At the hybrid DFT (HSE06) level, Cs2Na2HgSb2 (space group R-3m) (on the lattice of Cs2Na2HgAs2) shows a calculated bandgap of 1.59 eV.
At the mBJ level, rhombohedral F6TlV (space group #166) shows a hole conductivity effective mass (directional harmonic mean) of 2.245 m₀.
According to hybrid DFT (HSE06), trigonal Ba5O15Ta4 (space group #164) has a lowest q = 0 optical phonon frequency ν_opt (minus sign if imaginary) of 61.67 cm-1.
At the DFT-PBEsol level, rhombohedral HgMg4S2Se3 (space group #160) (remark: without LO-TO splitting) shows a highest-frequency Γ mode without LO–TO splitting of 376 cm-1.
At the DFT (r2SCAN) level, cubic titanium(IV) selenide (TiSe2) (space group #227) shows an arithmetic mean of the Voigt and Reuss shear moduli of 27.27 GPa, a modulus of elasticity (Hill average) of 68.47 GPa, a c11 of 73.92 GPa, a c12 of 33.03 GPa, a c44 of 33.07 GPa and a Poisson's ratio (Voigt–Reuss–Hill average) of 0.255.
At the SevenNet-l3i5 (machine-learned potential) level, Zr2N2O (space group I4/mmm) shows a formation enthalpy of -2.06 eV/atom.
According to PBEsol on HSE06 bands+SOC, RbBiSe2 (space group R-3m) has a mean mobility of electrons over crystal directions at 300 K of 98.21 cm²/Vs, a 300 K electron mobility parallel to the basal plane of 131.1 cm²/Vs and an electron mobility μ_e in the c direction at 300 K of 32.40 cm²/Vs.
According to hybrid DFT (HSE06), rhombohedral AlLaPd2 (space group #166) has an incompressibility of 88 GPa.
According to hybrid DFT (HSE06), Sn2As2Te5 (space group P-3m1) (-2% biaxial strain in the (0001) plane) has a calculated minimum vertical band gap of 0.331 eV.
At the DFT-PBEsol level, hexagonal CuHf4N2Zn (space group #187) shows a formation enthalpy of -0.96 eV/atom.
According to PET-OMAD-S (machine-learned potential), orthorhombic ordered Sn0.125Si0.875 (space group #25) has a θ_D from elastic constants of 440.4 K.
According to SCAN, tetragonal CaGe2NiRu (space group #119) has an average DOS within approximately ±0.2 eV of the Fermi level of 0.326 states/eV per atom.